First-principles data

The reaction Co(CO)3(NO) → Co(CO)3* + NO* on pristine TiN(100) (A = 1.16 nm² per cell) was studied in r²SCAN+rVV10 (remark: the saddle may be that of another motion), where its Co–N separation at the saddle point for the bond that breaks equals 3.37 Å and its lower limit of the transition-state imaginary frequency equals 47 1/cm.
Within transition-state theory on r²SCAN+rVV10, HfCl4 adsorbed on a full inhibitor layer of phenylphosphonic acid (bound by PhPO3H2 + OH* → PC6H5O3* + H* + H2O; 3.3 per nm²) on amorphous HfO2 with 6.7 OH per nm² (1.19 nm² cell, gas at 10 Pa) (remark: not checked against measurements; it binds more strongly between the inhibitors; one patch of a glass that a learned potential made; rates may be too high at low temperature; with estimated vibrations) is found to have a base-10 logarithm of the equilibrium fractional coverage of the intact adsorbate at 250 °C, without reactions of -4.2.
Within transition-state theory on optB88-vdW//r²SCAN+rVV10, the reaction O-H* + Hf(NEtMe)4 → O-Hf(NEtMe)3* + HNEtMe (Hf(NEtMe)4 = tetrakis(ethylmethylamido)hafnium) on α-cristobalite SiO2(101) with 4.9 single silanols per nm² (1.63 nm² cell, gas at 10 Pa) (remark: not checked against measurements; an upper limit) is found to have an Arrhenius desorption energy E<sub>des</sub> of the gaseous product, T = 250 °C of 0.75 eV and a log10(k<sub>des</sub>/s⁻¹) of the gaseous product at 250 °C of 12.0.